the TiSi2(131) surface step C2H5(ad) → C2H4(ad) + H(ad) (Strukturbericht C54, Si/Ti-terminated, cell edges a < b < c) was studied in harmonic transition-state theory on RPBE//rev-vdW-DF2, where its log10 of the forward rate constant in s⁻¹ at 200 °C equals 7.5, its log10 of the forward rate constant in s⁻¹ at 300 °C equals 8.6, its log10 of the forward rate constant in s⁻¹ at 400 °C equals 9.3 and its log10 of the reverse rate constant in s⁻¹ at 300 °C, per site at unit coverages equals 10.6. the reaction AlH3(N(CH3)3)* → AlH3* + N(CH3)3* on Al/Ni-terminated NiAl(110) precovered with 0.6 iPr-amd per nm² (1.64 nm² cell, iPr-amd: N,N'-diisopropylacetamidinate) was studied in harmonic transition-state theory on RPBE//rev-vdW-DF2 (remark: only an estimate, as no saddle converged; may be too fast, as any rise to the separated fragments isn't counted), where its log10 of the forward rate constant in s⁻¹ at 200 °C equals 5.8, its log10 of the forward rate constant in s⁻¹ at 300 °C equals 7.1, its log10 of the forward rate constant in s⁻¹ at 400 °C equals 7.9 and its log10 γ (reaction probability per gas-phase collision with the surface, no blocking by the layer, 300 °C) equals -2.3. the reaction Al(C2H5)2(dmap)* → Al(C2H5)2* + dmap* on Al/Cu-terminated η2-CuAl(001) (axes b < c < a) (dmap: 1-dimethylamino-2-propoxide) was studied in harmonic transition-state theory on optB88-vdW//rev-vdW-DF2 (remark: the same calculation in rev-vdW-DF2 missed its lab check on barriers; no saddle was found on the path), where its log10 of the forward rate constant in s⁻¹ at 200 °C equals 5.1, its log10 of the forward rate constant in s⁻¹ at 300 °C equals 6.8, its log10 of the forward rate constant in s⁻¹ at 400 °C equals 8.0, its log10 of the reverse rate constant in s⁻¹ at 300 °C, per site at unit coverages equals 9.0 and its base-10 logarithm of the reactive sticking coefficient at 300 °C equals 0.0. Within harmonic transition-state theory on r²SCAN+rVV10//rev-vdW-DF2, the reaction CCHCH2CHCCHCH2CO* + O* → CCHCH2CHCCHCHCO* + OH* on Pt(111) (remark: the same calculation in rev-vdW-DF2 missed its lab check on barriers) is found to have a log₁₀(k1/s⁻¹), forward step, per site with θ = 1 for each adsorbed reactant, T = 200 °C of -0.6, a log₁₀(k1/s⁻¹), forward step, per site with θ = 1 for each adsorbed reactant, T = 300 °C of 1.8, a log₁₀(k1/s⁻¹), forward step, per site with θ = 1 for each adsorbed reactant, T = 400 °C of 3.5 and a log10 of the reverse rate constant in s⁻¹ at 300 °C, per site at unit coverages of 0.4. Within harmonic transition-state theory on rev-vdW-DF2, the reaction SiH3N(CH3)2* → N(CH3)2* + SiH3* on Co/Si-terminated CoSi(100) precovered with 8.5 Cl per nm² (1.17 nm² cell) (remark: this method missed its lab check on clean surfaces' barriers; the surface itself rearranges; the layer rearranges into a higher form than its reference, and a lower one may exist; a lower path, on which other bonds change too, may exist; only an estimate, as no saddle converged; may be too fast, as any rise to the separated fragments isn't counted) is found to have a log10 of the forward rate constant in s⁻¹ at 200 °C of -28.4, a log10 of the forward rate constant in s⁻¹ at 300 °C of -21.8, a log10 of the forward rate constant in s⁻¹ at 400 °C of -17.2 and a log10 γ (reaction probability per gas-phase collision with the surface, no blocking by the layer, 300 °C) of -34.8. the reaction MoO2(acac)2* → MoO2(CH3C(O)CHC(CH2)O)(acac)* + H* on Mo(321) precovered with 5.4 Si per nm² (1.67 nm² cell, acac: acetylacetonate) was studied in harmonic transition-state theory on rev-vdW-DF2 (remark: this method missed its lab check on clean surfaces' barriers; may be too fast, as any rise to the separated fragments isn't counted), where its log10 of the forward rate constant in s⁻¹ at 200 °C equals 7.0, its log10 of the forward rate constant in s⁻¹ at 300 °C equals 7.9, its log10 of the forward rate constant in s⁻¹ at 400 °C equals 8.6 and its base-10 logarithm of the reactive sticking coefficient at 300 °C equals 0.0. Within harmonic transition-state theory on RPBE//rev-vdW-DF2, the reaction MoH2(Cp)* → MoH(Cp)* + H* on Si-terminated Mo5Si3(110) is found to have a log10 of the forward rate constant in s⁻¹ at 200 °C of 13.0, a log10 of the forward rate constant in s⁻¹ at 300 °C of 13.0, a log10 of the forward rate constant in s⁻¹ at 400 °C of 13.0 and a log10 of the reverse rate constant in s⁻¹ at 300 °C, per site at unit coverages of 10.2. Within harmonic transition-state theory on RPBE//rev-vdW-DF2, the reaction Ir(hfac)(CO)2* → Ir(hfac)(CO)* + CO* on Ir(111) precovered with 6.2 CH3 per nm² (1.61 nm² cell, hfac: hexafluoroacetylacetonate) (remark: may be too fast, as any rise to the separated fragments isn't counted; the reactant is unbound in this method, so this means little) is found to have a log10 of the forward rate constant in s⁻¹ at 200 °C of 10.1, a log10 of the forward rate constant in s⁻¹ at 300 °C of 10.6 and a log10 of the forward rate constant in s⁻¹ at 400 °C of 11.0. the reaction Hf(cyclo[C(CH2)CHCHCHCH])(MeCp)* → Hf(MeCp)* + cyclo[C(CH2)CHCHCHCH]* on Si-terminated HfSi(210) (axes b < c < a) was studied in harmonic transition-state theory on r²SCAN+rVV10//rev-vdW-DF2 (remark: the same calculation in rev-vdW-DF2 missed its lab check on barriers; an adsorbate's ring lies on the surface, and has nearly left its metal), where its log10 of the forward rate constant in s⁻¹ at 200 °C equals 3.2, its log10 of the forward rate constant in s⁻¹ at 300 °C equals 5.1 and its log10 of the forward rate constant in s⁻¹ at 400 °C equals 6.3. the reaction MoO(OH)Cl2* → MoOCl2* + OH* on Mo/Si-terminated tetragonal MoSi2(110) was studied in harmonic transition-state theory on optB88-vdW//rev-vdW-DF2 (remark: the same calculation in rev-vdW-DF2 missed its lab check on barriers), where its log10 of the forward rate constant in s⁻¹ at 200 °C equals 4.9, its log10 of the forward rate constant in s⁻¹ at 300 °C equals 6.2, its log10 of the forward rate constant in s⁻¹ at 400 °C equals 7.1 and its log10 of the reverse rate constant in s⁻¹ at 300 °C, per site at unit coverages equals 7.0. the conversion of surface-bound CH3CH2OH to surface-bound CH3CH2O and one H adatom on Rh(111) with acac preadsorbed at an areal density of 1.9 nm⁻² (1.57 nm² cell, acac: acetylacetonate) was studied in harmonic transition-state theory on rev-vdW-DF2 (remark: this method missed its lab check on clean surfaces' barriers; the barrier may be too high, as the path starts above the reactants' lowest state), where its log10 of the forward rate constant in s⁻¹ at 200 °C equals 4.7, its log10 of the forward rate constant in s⁻¹ at 300 °C equals 6.2, its log10 of the forward rate constant in s⁻¹ at 400 °C equals 7.2 and its log10 of the reverse rate constant in s⁻¹ at 300 °C, per site at unit coverages equals 6.3. the reaction TaCp2(NH)* + H* → TaCp(NH)* + CpH* on N-terminated ε-TaN(10-11) was studied in harmonic transition-state theory on optB88-vdW//rev-vdW-DF2 (remark: the same calculation in rev-vdW-DF2 missed its lab check on barriers; the barrier may be far too high, as the path may not begin at the reactant's lowest pose; the path's real top is probably higher; only an estimate, as no saddle converged), where its log₁₀(k1/s⁻¹), forward step, per site with θ = 1 for each adsorbed reactant, T = 200 °C equals -6.1, its log₁₀(k1/s⁻¹), forward step, per site with θ = 1 for each adsorbed reactant, T = 300 °C equals -2.2, its log₁₀(k1/s⁻¹), forward step, per site with θ = 1 for each adsorbed reactant, T = 400 °C equals 0.6 and its log10 of the reverse rate constant in s⁻¹ at 300 °C, per site at unit coverages equals -3.2.